TaLi$_{3}$Se$_{2}$Te$_{2}$ in Cmm2 (under uniaxial strain of +1.5% in the [010] direction) was studied in rVV10, where its theoretical smallest direct gap equals 2.275 eV.

Within MGGAC, Al$_{3}$In$_{2}$N$_{5}$ in R3m (under an applied pressure of 10 GPa) is found to have a theoretical smallest direct gap of 1.669 eV.